{"formula": "Ga2PtPd3Sc2(111)", "sg": "Pmc21", "xc": "r²SCAN", "surface energy γ [J/m²]": 1.50}
{"formula": "AlFe2NbC2(10-12)", "sg": "P63/mmc", "case": "ISPIN = 1", "xc": "PBEsol", "surface energy γ [J/m²]": 2.32}
{"formula": "Cs4Bi3O2F15", "sg": "Pmm2", "case": "(120) surface", "xc": "r²SCAN", "remark": "perhaps lowered by a distortion", "surface energy γ [J/m²]": 0.08}
{"formula": "HgZn4Se5", "sg": "I-4", "case": "(130) surface", "xc": "r2SCAN+rVV10", "surface energy γ [J/m²]": 0.61}
{"formula": "LiTh3SbO5", "sg": "P4/nmm", "case": "(104) surface", "xc": "r²SCAN", "surface energy γ [J/m²]": 0.90}
{"formula": "Fe9Si(001)", "sg": "P4/mmm", "xc": "r²SCAN", "surface energy γ [J/m²]": 2.19}
{"formula": "AgFe2OF5", "sg": "Pmma", "case": "(001) surface", "xc": "r2SCAN+U", "remark": "may be polar", "surface energy γ [J/m²]": 1.18}
{"formula": "RuNa2SbO6(0001)", "sg": "R-3", "xc": "r²SCAN", "surface energy γ [J/m²]": 0.36}
{"formula": "Be2Nb3TiB6(10-11)", "sg": "P6/mmm", "xc": "r²SCAN", "surface energy γ [J/m²]": 3.52}
{"formula": "Be4SiN4(412)", "sg": "Pmma", "xc": "r²SCAN", "surface energy γ [J/m²]": 2.22}
{"formula": "SrRuO3", "sg": "Pnma", "case": "(121) surface", "xc": "r²SCAN", "surface energy γ [J/m²]": 1.39}
{"formula": "Cu4MgCa(211)", "sg": "F-43m", "xc": "r²SCAN", "surface energy γ [J/m²]": 1.20}